DFT-r2SCAN run on Al on the Ru sublattice at the Σ7 (321)[-111] symmetric tilt GB of CsCl-ordered RuAl, substituting for Ru 2.2 Å from the boundary plane, one antisite atom per 1.00 nm² (remark: not checked against measurements) finished: energy of the segregated solute minus that of the solute on a substitutional site in bulk RuAl = -0.30 eV